Within r²SCAN, substitutional Zn in tungsten [No. 223] (most favorable crystallographically distinct site) is found to have a Bader charge on Zn of -0.25 e, an atomic magnetic moment of zinc of 0 Bohr magnetons, a V_rel of -3.6 Å^3 and a closest Zn-W contact of 2.80 angstrom.
A surface Zn atom (bonded to 3 O, and to Cl of the adsorbate; level with the adsorbate-free surface's top heavy atom; Zn-O 1.89 to 2.00 Å, Zn-adsorbate Cl 2.46 Å) beside reacted HCl (split into Cl (on Zn) and H (on O)) on clean (10-10) surface of wurtzite ZnO (areal coverage of 0.75 per square nanometer) was studied in r2SCAN on r2SCAN+rVV10 geometries (remark: other products may be lower), where its Bader atomic charge q(Zn) in the electronic ground state equals 1.26 e and its q_Bader(Zn) with the core hole (hole charge included) equals 1.82 e.